{"compound": "GaAlB₂AsP₃", "space_group": "Pm", "method": "PET-OMat-S (machine-learned potential)", "polycrystalline longitudinal sound velocity [km s⁻¹]": 7.355, "polycrystalline transverse sound velocity [km s⁻¹]": 4.386, "Debye temperature from elastic constants [K]": 565.2}